Calculated properties

adsorbed NiHCl on Al-terminated NiAl(100) by rev-vdW-DF2 (remark: this method missed its lab check) -> ΔE_form with Ni(s) and HCl(g) as reference states -2.93 eV
rutile stannic oxide, Co dopant on a Sn site (Co(Sn)), uncharged, spin magnetic moment 1 μB by PBEsol (remark: sensitive to a small gap between the defect's levels) -> minimum principal value of the onsite force-constant tensor Φii of the cobalt atom 19.0 eV/Å², Co self-force constant in the principal direction of intermediate stiffness 23.0 eV/Å², on-site force constant of Co along the stiffest direction 30.0 eV/Å²
amorphous oxide of Ga and Zn in the atomic ratio 1:2, Zn atom (bonded to 4 O; 3.53 Å from the defect) at an O vacancy holding one H (charge -1; as H on metal; the missing O was bonded to 4 Zn; nearest metals Zn at 1.8 Å, Zn at 1.8 Å, Zn at 2.0 Å, Zn at 2.2 Å and Ga at 3.1 Å) by HSE06 on r2SCAN geometries (remark: such values missed their lab check; a learned potential made the glass; it may ionize in a larger cell; metals trap two of the electrons, and in HSE06 such forms are almost never as stable as charge +1) -> zinc-67 quadrupolar coupling C_Q -20.4 MHz
β-Ga2O3 [C2/m], Hg on Ga's site, charge +1, spin 1, on the Ga site with 6 O at a mean 2.00 Å, about Cs symmetry, nucleus: Ga with 6 O at 1.92 to 2.08 Å, 3.14 Å from the atom with the most spin, mean of 2 alike by HSE06 -> e²qQ/h for ⁶⁹Ga 5.65 MHz, nuclear quadrupole coupling asymmetry η 0.13, atomic spin population (Voronoi partitioning) -0.004 electrons, Ns↑ − Ns↓ in the atom's PAW sphere -0.003 electrons, PAW-sphere p spin population of the atom -0.003 electrons, d contribution to the site's PAW-sphere spin magnetisation 0.001 electrons